DFT results

We ran RPBE//rev-vdW-DF2 on CH3C(CH3)C(CH3)CH3(ads) → CH3C(CH2)C(CH3)CH3(ads) + H(ads) on the Ru(10-15) surface and found that its reaction barrier measured from the adsorbed reactant is 0.18 eV and its TS energy vs. gas-phase reactant is -0.18 eV.
We ran DD-PBE0 on chlorine interstitial defect in amorphous In-Ga-Zn oxide of metal composition In:Ga:Zn = 1:2:1 (EF = E_CBM, with respect to ½Cl2, site geometry at charge -1: chloride ion, d(Cl–Zn) = 2.27 and 2.67 Å) (remark: a learned potential made the glass; not checked against measurements; one site in one model) and found that its defect formation energy E^f[X^q] for q = -1 is -1.08 eV.
When beta-NiAl is calculated with RPBE + Boltzmann transport (remark: the same calculation in r2SCAN missed its lab check), the electron-phonon resistivity ρe-ph at T = 295 K is 6.00 μΩ cm, the electron-phonon resistivity ρe-ph at T = 373 K is 7.80 μΩ cm and the electron-phonon resistivity ρe-ph at T = 673 K is 14.4 μΩ cm.
When the reaction GaCl3(g) + H* → GaCl2* + HCl(g) (exchange with a surface group; the molecule's Cl atom bonds to the surface group's H atom, and the rest of the molecule stays on the surface) at a surface Al atom on H-terminated AlN(0001) (θ_H = 0.75 ML, cell area 1.00 nm²) is calculated with transition-state theory on r²SCAN+rVV10 (remark: not checked against measurements), the log10 of the gas-surface reaction rate in s⁻¹ per free site at a reactant gas pressure of 1 Torr and 1100 °C is 3.6, the log10 of the gas-surface reaction rate in s⁻¹ per free site at a reactant gas pressure of 1 Torr and 1350 °C is 3.4, the log10 of the gas-surface reaction rate in s⁻¹ per free site at a reactant gas pressure of 1 Torr and 1600 °C is 3.3, the lg(k/s⁻¹), adsorbed state → TS, at 1100 °C is 7.5, the lg(k/s⁻¹), adsorbed state → TS, at 1350 °C is 8.4 and the lg(k/s⁻¹), adsorbed state → TS, at 1600 °C is 9.1.
When water-induced Si–Sn bond scission in aqueous SiH2(OH)-SnH3 (a molecular model of SiGeSn) (in neat water with 3 additional explicit waters, direct route without adduct formation) is calculated with ωB97M-V/SMD//B3LYP-D4 (remark: this method missed its lab check), the electronic energy of the entrance-channel complex relative to the separated-reactant asymptote is -32.0 kJ/mol, the electronic energy of the first transition state relative to the separated reactants (Si-O forms, Si-Sn breaks and H transfer) is 19.7 kJ/mol, the electronic energy of the intermediate (bond cleaved, new group on the center) relative to the separated reactants is -24.0 kJ/mol, the electronic energy of the second transition state (hydrogen transfer) with respect to the isolated reactants is -3.1 kJ/mol and the ΔEel(separated reactants → product complex) is -106.5 kJ/mol.
We ran rev-vdW-DF2//r²SCAN+rVV10 on the etch step (*Ge)(*GeH)2GeH + H2O(g) + H2O(g) → (*Ge)(*GeH)2Ge(OH) + H2(g) + H2O(g) (H2O replacing H, with a second H2O as the proton's relay) on H-terminated Ge(110) (one H per surface Ge atom) (1.36 nm² surface cell) (remark: not checked against measurements) and found that its energy change on co-adsorbing the two unreacted molecules (negative means bound) is -0.51 eV, its energy of the separated products relative to the separated reactants is -0.10 eV, its reaction energy before product desorption (relative to isolated reactants) is -0.50 eV and its desorption energy E_des of both gas-phase products is 0.40 eV.
When gaseous HfPhCl3 (name: trichloro(phenyl)hafnium) is calculated with ωB97M-V//ωB97X-D3(BJ), the cation relaxation energy (E_relaxed − E_neutral geometry) is -0.40 eV and the E(anion//anion) − E(anion//neutral) is -0.28 eV.
When the reaction Ga-O + HF → Ga-F + H-O of one molecule with one Ga-O bond in amorphous InGaZnO4 (at one 1.92 Å bond picked as typical, with the attacked Ga bonded to 5 O, and the leaving O to 1 Ga, 2 Zn and 1 In at angles of 102°, 105° and 109° to the bond, in the product) is calculated with r²SCAN+rVV10 (remark: a learned potential made the glass; other bonds change too; the molecule falls apart with no barrier; the attacked bond doesn't fully break), the distance of the departing oxygen atom from the attacked gallium atom is 1.93 Å, the r(Ga_attacked–F_molecule) is 1.94 Å, the distance d(F–H) between the molecule's F and the H being transferred is 2.55 Å and the distance between the leaving O and the transferred H is 1.00 Å.
When a Ga atom (bonded to 5 O; 3.00 Å from the defect) at interstitial H (charge -1; as a hydroxyl; nearest metals In at 2.7 Å, In at 2.7 Å, In at 2.9 Å, In at 3.0 Å and Ga at 3.0 Å) in amorphous indium gallium zinc oxide with an atomic ratio of In:Ga:Zn = 3:1:1 is calculated with DFT (r2SCAN) (remark: not checked against measurements; a learned potential made the glass; metals trap two of the electrons, and in HSE06 such forms are almost never as stable as charge +1; without the cell's charged background, about 0.2 eV higher per unit of positive charge; with the core hole its sign may differ), the ΔEB(Ga 1s, initial state) with respect to the pristine-film Ga average is -0.14 eV and the initial-state ΔBE(Ga 1s) vs. the same atom without the defect is 0.11 eV.
When an α-In2Se3-type monolayer of In2Se3 (at +2% biaxial strain, relaxed from a polar start, fourfold metal below and sixfold above) is calculated with DFT-LDA (remark: not checked against measurements), the valence band maximum with respect to the top-surface vacuum level is -6.599 eV and the EC − E_vac,top is -5.917 eV.
When a defect pair of C substituting for O and S substituting for O in monoclinic HfO2 (charge 0, on the O site with 3 Hf at 2.04 to 2.14 Å and the O site with 4 Hf at 2.14 to 2.25 Å, atom: S with 1 C at 1.82 Å and 6 Hf at 2.51 to 3.04 Å, part of the defect) is calculated with PBEsol ΔSCF on r²SCAN geometries (remark: such values missed their lab check, which had only other elements), the S 2p XPS chemical shift vs. S on the O site (q = 0) is 1.58 eV.
We ran non-spin-polarized r²SCAN+rVV10//rev-vdW-DF2 on the surface reaction SiBrI3(a) → SiBrI2(a) + I(a) over HfSi(210) (remark: the same calculation in rev-vdW-DF2 missed its lab check; these minima needn't be the lowest) and found that its ETS − E_min, with min the local minimum just before the transition state is 0.063 eV and its Ea,rev from the local minimum directly following the TS is 0.039 eV.
We ran PBEsol (partly with r²SCAN force constants) + T-matrix and Boltzmann transport on Cl on P's site in zinc-blende InP [F-43m] (charge +2, no free-carrier scattering) (remark: the same calculation in r2SCAN missed its lab check on dopants that give free carriers; the defect's scattering is probably a little low) and found that its critical defect concentration for a 10% drop in κL at 300 K is 1.8e+18 cm⁻³ and its critical defect concentration for a 50% drop in κL at 300 K is 3.7e+19 cm⁻³.
We ran r²SCAN+rVV10 on Ge-doped polar orthorhombic (Pca2_1) ZrO2 with Ge on 6.25% of the cation sites and uncompensated vacancies on 3.12% of the O sites (at zero stress, one Zr30Ge2O62 SQS realization, spatially uniform switching, roles of polar and spacer layers exchanged) (remark: not checked against measurements) and found that its transition-state energy for polarization switching, relative to the initial polar state is 47.5 meV per formula unit, its energy of the switched state referenced to the as-built state, dopants staying on the same sites is 36.6 meV per formula unit and its ½ΔP on switching, c-axis component is 42.6 μC/cm².
When AlHMe2 adsorbed on bare anatase TiO2(101) (molecular adsorption, coverage 0.86 nm⁻²) is calculated with ωB97M-V//r²SCAN+rVV10 (remark: not checked against measurements; counts from the monomer, though the vapour can be largely dimers), the adsorbate binding energy Eb (more negative = stronger binding) is -1.96 eV.
We ran harmonic transition-state theory on rev-vdW-DF2 on the reaction CH2CHCH* → CHCHCH* + H* on Co(0001) (remark: this method missed its lab check on barriers) and found that its log10 kf(200 °C) in s⁻¹ is 10.0, its log10 kf(300 °C) in s⁻¹ is 10.6, its log10 kf(400 °C) in s⁻¹ is 11.0 and its 300 °C reverse rate constant per site at unit coverages, log10(k/s⁻¹) is 8.9.
We ran hybrid DFT (HSE06) on O_i in a TaN(001)/a-HfO2/TaN(001) stack with 4.8 extra O atoms/nm² (separation of 1.9 Å from the electrode's top atomic plane facing interface 2, areal concentration 8.0×10¹³ cm⁻²) (remark: one site in one model; includes a wider rearrangement of the stack; not checked against measurements) and found that its E^f at EF of the metal electrode, vs. O2 molecules is -2.53 eV.
When the etch step (*O)SiF3 + H2O(g) → *OH + SiF3(OH)(g) (H2O breaking the last Si-O back bond) on hydroxylated α-cristobalite SiO2(101) (4.9 OH/nm², single silanols) (1.63 nm² surface cell) is calculated with transition-state theory on HSE06-D3(BJ)//r²SCAN+rVV10 (remark: r2SCAN+rVV10 missed its lab check on barriers), the log₁₀[r(1 Torr, 25 °C)/s⁻¹] for reaction from the gas phase (r per free site) is -11.2, the log₁₀[r(1 Torr, 250 °C)/s⁻¹] for reaction from the gas phase (r per free site) is -5.9, the log₁₀[r(1 Torr, 600 °C)/s⁻¹] for reaction from the gas phase (r per free site) is -3.0, the log₁₀[k(25 °C)/s⁻¹] for reaction from the adsorbed complex is -8.2, the log₁₀[k(250 °C)/s⁻¹] for reaction from the adsorbed complex is 0.3 and the log₁₀[k(600 °C)/s⁻¹] for reaction from the adsorbed complex is 4.9.
We ran DFT-LDA on rutile TiO2 with 1 Ti replaced by Mg and 1 oxygen vacancy in a supercell of 8 formula units (lowest-energy config. found, stress = 0, SG Cm, ideal rutile axes, a ≤ b) (remark: the same calculation in r2SCAN+rVV10 missed its lab check; the cell is polar, so this may be a frozen ferroelectric's response; undoped rutile TiO2 comes out much too soft) and found that its wavenumber of the soft transverse optical phonon polarised along a is 91 cm^-1, its frequency of the soft mode polarized along b is 91 cm^-1, its wavenumber of the soft transverse optical phonon polarised along c is 120 cm^-1, its fraction of the a-axis ionic permittivity due to the soft mode is 0.12, its soft-mode dielectric strength normalised to the sum over all polar phonons (E ∥ b) is 0.12 and its soft-mode fraction of the ionic dielectric tensor component ε_ion,cc is 0.12.
When the etch reaction ZnF2(s) + 2 CO(g) → ZnF2(CO)2(g) of ZnF2 in its bulk form [P42/mnm] is calculated with ωB97M-V//r²SCAN+rVV10 (remark: only r2SCAN+rVV10 has a lab check's verdict), the overall reaction energy per removed atom is 2.37 eV.
We ran rev-vdW-DF2 on *CH3OH → *CH2OH + *H on Rh(111) predosed with chlorine to 6.0 atoms nm⁻² (surface cell area 1.01 nm²) and found that its d(C–H) at the transition state for the bond being cleaved is 1.53 Å, its imaginary frequency of the transition state (magnitude, rigid slab) is 900 cm^-1, its total net Bader charge of the adsorbed species in the TS geometry is 0.08 e and its zero-point vibrational energy correction to the forward reaction barrier is -0.18 eV.
When B substituting for Mg in rutile MgF2 is calculated with hybrid DFT (HSE06), the nearest-neighbour distance dNN of B (neighbour: F), charge +1 is 1.38 Å, the distance of the B atom from the lattice site, charge +1 is 0.67 Å, the nearest-neighbour distance dNN of B (neighbour: F), charge 0 is 1.45 Å, the distance of the B atom from the lattice site, charge 0 is 0.61 Å, the nearest-neighbour distance dNN of B (neighbour: F), charge -1 is 1.43 Å and the distance of the B atom from the lattice site, charge -1 is 1.47 Å.
We ran ωB97M-V//PBE0-D3(BJ) on the gas-phase reaction [La(SH)3]2 → 2 La(SH)3 (remark: not checked against measurements) and found that its ΔH_diss(298 K) is 273.4 kJ/mol, its reaction Gibbs free energy at 298 K and 1 bar is 214 kJ/mol, its reaction Gibbs free energy at 500 K and 1 bar is 172 kJ/mol and its reaction Gibbs free energy at 700 K and 1 bar is 130 kJ/mol.
We ran LAK + Boltzmann transport with a constant mean free path on Ni2Ga3 [P-3m1] (structure optimized with r2SCAN) (remark: the same calculation in r2SCAN missed its lab check) and found that its low-field ordinary Hall constant at 295 K for a field applied along the a direction (positive if hole-like) is 2.26 ×10⁻¹⁰ m³/C, its ordinary weak-field Hall coefficient at 295 K with the field along the c axis (negative for electron-like carriers) is 3.54 ×10⁻¹⁰ m³/C and its low-field ordinary Hall constant at 295 K, averaged over field directions (positive if hole-like) is 2.69 ×10⁻¹⁰ m³/C.
We ran scalar-relativistic MP2 on an isolated neutral Ca–Pt atom pair (state: lowest found, energy reference: free atoms) (remark: not checked against measurements; lacks spin-orbit coupling, which matters here) and found that its E_int at R = 1.6 Å is 4.719 eV, its E_int at R = 1.8 Å is -1.063 eV and its E_int at R = 2 Å is -3.177 eV.
When a bilayer of α-In2Se3-type In2S3 (fourfold side down) on α-In2Se3-type In2S3 (fourfold side up) in AcBbA BcCaB stacking (sites lettered from the bottom, anions in capitals, in an applied vertical field D/ε0, positive upward, atoms held fixed) is calculated with HSE06 on r²SCAN+rVV10 geometries (remark: not checked against measurements), the out-of-plane electronic polarizability per unit area divided by ε_0 (slope of potential step vs. field) is 15.21 Å.
When the exchange reaction B(CH3)3(g) + BH3(g) → BH(CH3)2(g) + BH2CH3(g) is calculated with r²SCAN-D4//ωB97X-D3(BJ) (remark: not checked against measurements), the 298 K reaction enthalpy is -5.7 kJ/mol.
When the gas-phase reaction of Ni(NH2) with a free electron to produce Ni and the NH2⁻ anion is calculated with PBE0-D3(BJ)//ωB97X-D3(BJ) (remark: not checked against measurements; the double hybrid and the other functionals disagree), the 0 K thermochemical threshold energy is 2.10 eV.
When the reaction Mo(cht)(CO)3 → Mo(cht)(CO)2* + CO (Mo(cht)(CO)3 = tricarbonyl(cycloheptatriene)molybdenum) at a full inhibitor layer of aniline (bound by aniline + OH* → C6H6N* + H2O; 4.5 per nm²), less one molecule per cell, on OH-terminated amorphous Al2O3 (7.2 OH nm⁻²) (1.11 nm² supercell) is calculated with HSE06-D3(BJ)//r²SCAN+rVV10 (remark: not checked against measurements; from a constrained structure, not a true saddle; one patch of a glass that a learned potential made; the slab has a lower form), the transition-state energy relative to the separated reactants is 4.11 eV, the surface reaction barrier starting from the adsorbed state is 4.86 eV and the ΔETS = ETS(with inhibitor) − ETS(without inhibitor), best site on each surface is 3.84 eV.
When the gas-phase reaction TaBr5 + HF → TaFBr4 + HBr is calculated with ωB97M-V//PBE0-D3(BJ), the ΔH_298K for the reaction is -38.3 kJ/mol, the reaction Gibbs free energy at 298 K and 1 bar is -42 kJ/mol, the reaction Gibbs free energy at 500 K and 1 bar is -45 kJ/mol and the reaction Gibbs free energy at 700 K and 1 bar is -48 kJ/mol.
We ran DFT (r2SCAN) on TaN [P-6m2] (WC-type structure, in tension along [0001], other stresses relaxed) and found that its energy relative to the unstrained structure at 1% tensile strain is 2.6 meV atom⁻¹, its energy relative to the unstrained structure at 2.5% tensile strain is 16.2 meV atom⁻¹, its energy relative to the unstrained structure at 5% tensile strain is 62.3 meV atom⁻¹, its energy relative to the unstrained structure at 7.5% tensile strain is 134.8 meV atom⁻¹, its energy relative to the unstrained structure at 10% tensile strain is 230.7 meV atom⁻¹ and its energy relative to the unstrained structure at 12.5% tensile strain is 347.0 meV atom⁻¹.
When W(OH)F4 on the (110) surface of tungsten is calculated with optB88-vdW//rev-vdW-DF2 (remark: the same calculation in rev-vdW-DF2 missed its lab check), the formation energy ΔEf with respect to solid tungsten and gaseous HF, H2O and H2 is -5.28 eV.